Simulation summary

Ti interstitial migration in molybdenum hemicarbide (Pbcn) (axes a < c < b) was studied in r2SCAN meta-GGA, where its QTAIM charge of Ti in the ground-state configuration equals 1.14 e, its magnetic moment of Ti in the lowest-energy state equals 0 Bohr magnetons, its relaxation volume Ω$_{rel}$ of the lowest-energy state equals 14.1 Å³, its minimum Ti-C distance in the ground state equals 2.26 Å and its minimum Ti-Mo distance in the ground state equals 2.33 Å.
Within r2SCAN meta-GGA, one added atom of titanium in tantalum diboride (P6/mmm) (occupying a B site after displacing its B atom) is found to have a partial charge on titanium from Bader analysis of 0.93 e, a μ(Ti) of 0 Bohr magnetons, a V$_{rel}$ of 25.3 Å³ and a shortest Ti-B interatomic distance of 1.99 Å.